DFT results

Crystal, Space group, System, Functional, Remark, ⁹¹Zr Fermi contact term A_iso [MHz]
HZO, #7, "scandium-aluminum pair (Sc_Hf–Al_Zr), polar orthorhombic phase, Hf and Zr in alternate (001) planes, charge -1, spin 1/2, about C1 symmetry, nucleus: Zr with 7 O at 2.03 to 2.31 Å, 4.72 Å from the atom with the most spin", DFT-HSE06, this charge is never the stable one; the isotropic part is numerically unsure by about 3 MHz; the isotropic part lacks core polarization, -2.61
monoclinic ZrO2, P21/c, "Ca on Zr's site next to a vacancy of O, charge -1, spin 1/2, on the O site with 3 Zr at a mean 2.09 Å, about C1 symmetry, nucleus: Zr with 6 O at 2.05 to 2.27 Å, 3.48 Å from the atom with the most spin", DD-PBE0 on HSE06 geometries, "hardly checked against measurements for such a metal; much of the isotropic part may be the PAW potential's error; the isotropic part is numerically unsure by about 3 MHz; the orbital term is left out, and may be large; the isotropic part lacks core polarization", -44.3